First-principles data

- monoclinic CoNi₃Pt₂ (C2/m, No. 12): r²SCAN modulus of rigidity (G) 92 GPa, Young's modulus (Y) 242 GPa
- Sr2Si5N8 (Cc): r²SCAN+rVV10 modulus of rigidity (G) 101 GPa, Young's modulus (Y) 253 GPa
- monoclinic CaGeO₃ (C2/c, No. 15): r²SCAN modulus of rigidity (G) 41 GPa, Young's modulus (Y) 108 GPa; vs experiment: CaGeO3 (perovskite, Pnma): shear modulus 109 GPa (isotropic aggregate value)
- Cs2MgF4 (I4/mmm): r²SCAN modulus of rigidity (G) 19 GPa, Young's modulus (Y) 48 GPa
- monoclinic Ga₂AlP₃HCl (C2/m, No. 12): r²SCAN+rVV10 modulus of rigidity (G) 21 GPa, Young's modulus (Y) 54 GPa
- monoclinic MoSiO₅ (P2/c, No. 13): r²SCAN+U+rVV10 modulus of rigidity (G) 57 GPa, Young's modulus (Y) 126 GPa
- tetragonal Cu₂MgSiS₄ (I4̄2m, No. 121): r²SCAN+rVV10 modulus of rigidity (G) 32 GPa, Young's modulus (Y) 84 GPa
- Bi2Se3 (Pmmn): r²SCAN+rVV10 modulus of rigidity (G) 12 GPa, Young's modulus (Y) 33 GPa; vs experiment: Bi2Se3 (R-3m): Young's modulus 110.2 GPa (Se-deficient, Bi-rich, c-axis-oriented film on InP(111), nanoindentation)
- orthorhombic Os₂Ga₅Si (Fmmm, No. 69): r²SCAN modulus of rigidity (G) 38 GPa, Young's modulus (Y) 101 GPa
- triclinic Ag₄Hg₃Sn₂Se₉ (P1, No. 1): r²SCAN+rVV10 modulus of rigidity (G) 10 GPa, Young's modulus (Y) 27 GPa
- monoclinic Mn₅Sc₃Ti₄O₁₆ (P2, No. 3): r²SCAN modulus of rigidity (G) 60 GPa, Young's modulus (Y) 161 GPa
- Ca7PbSe6S2 (P4/mmm): r²SCAN+rVV10 modulus of rigidity (G) 37 GPa, Young's modulus (Y) 90 GPa